Computed values

ordered InP0.4As0.6 in Cm, no. 8, neutral In vacancy (site 5 of 5), 30-site supercell, all Δμ = 0 relative to the elemental phases; DFT (LDA) (remark: doubtful: it includes the strain energy of another functional's geometry); energy of formation: 4.25 eV
Mg2Cd4S3Se3 in P-3m1, no. 164, neutral Mg vacancy, 36-site supercell, all Δμ = 0 relative to the elemental phases; DFT (PBE); energy of formation: 3.91 eV
MnHgO3 in Pm-3m, no. 221, neutral Mn vacancy, 40-site supercell, all Δμ = 0 relative to the elemental phases; DFT (r2SCAN); energy of formation: 9.27 eV
FeB-type LaSi in Pnma, neutral Si vacancy, 32-atom cell, Si-rich; SevenNet-0 (machine-learned potential); energy of formation: 1.62 eV
Ti3Se2O4 in C2, no. 5, neutral O self-interstitial, 27-site supercell, all Δμ = 0 relative to the elemental phases; DFT (PBE); energy of formation: -2.70 eV
AlTi2N3 in P-1, no. 2, neutral Al vacancy, 36-site supercell, all Δμ = 0 relative to the elemental phases; MACE-MPA-0 (machine-learned potential); energy of formation: 0.62 eV
C49 TiSi2 in Cmcm, neutral H interstitial, 30-atom cell, Si-rich; DFT (PBEsol); energy of formation: 1.02 eV
enargite-type Cu3PS4, neutral H interstitial, 32-site supercell, all Δμ = 0 relative to the elemental phases; PBE+D3(BJ) (remark: doubtful: it includes the strain energy of another functional's geometry); energy of formation: 1.31 eV
CSi5 in P-6m2, no. 187, neutral C vacancy, C-rich environment, 36 atoms per supercell; LAK (remark: doubtful: it includes the strain energy of another functional's geometry); energy of formation: 0.49 eV
PdSr2O3 in Immm, no. 71, neutral Sr self-interstitial, 30-site supercell, all Δμ = 0 relative to the elemental phases; DFT (LDA) (remark: doubtful: it includes the strain energy of another functional's geometry); energy of formation: 0.64 eV
TaS2, neutral S-on-Ta antisite in a sheet, 36-atom cell, Ta-rich; WC (remark: doubtful: it includes the strain energy of another functional's geometry); energy of formation: 5.93 eV
Ti2ZrHfSe8 in Pm, no. 6, neutral Se vacancy (site 4 of 8), 24-site supercell, all Δμ = 0 relative to the elemental phases; MACE-MPA-0+D3(BJ) (machine-learned potential); energy of formation: 2.50 eV
Si2CGe in R3m, no. 160, neutral Ge vacancy (site 1 of 2), 32-site supercell, all Δμ = 0 relative to the elemental phases; DFT (PBE) (remark: doubtful); energy of formation: -1.44 eV
Pt2Sn3 in P63/mmc, neutral H interstitial, 30-atom cell, Pt-rich; DFT (r2SCAN) (remark: doubtful: it includes the strain energy of another functional's geometry); energy of formation: 1.08 eV
Zr3Ag in Pm-3m, neutral Zr vacancy (site 2 of 2), 32-atom cell, Zr-rich; DFT (r2SCAN); energy of formation: 1.73 eV
NaOH in Pbcm, neutral O vacancy, 24-atom cell, from the pure elements; SevenNet-l3i5 (machine-learned potential); energy of formation: 3.88 eV